KHg2-type Al2Sr / r2SCAN / bulk modulus: 47 GPa / shear modulus: 37 GPa / Young's modulus: 88 GPa
trigonal Th4Na2P5 in P-3m1, trigonal / r2SCAN+rVV10 / bulk modulus: 78 GPa / shear modulus: 44 GPa / Young's modulus: 111 GPa
monoclinic ThBa2C6 in C2/c, monoclinic / r2SCAN+rVV10 / bulk modulus: 72 GPa / shear modulus: 33 GPa / Young's modulus: 86 GPa